Calculated properties

A S substitutional on O (S_O) in baddeleyite-type HfO2 (O site type: 3 × Hf at mean 2.08 Å, spin polarization 0 μB at q = 0 and 1 μB at q = -1) was studied in r2SCAN (remark: one charge would lose its carrier to a band; from an extrapolated curve; such values missed their lab check), where its reorganization energy in charge state -1, from the optimized geometry of charge state 0 equals 0.41 eV and its Huang–Rhys factor in charge state -1, starting from the geometry of charge state 0 equals 11.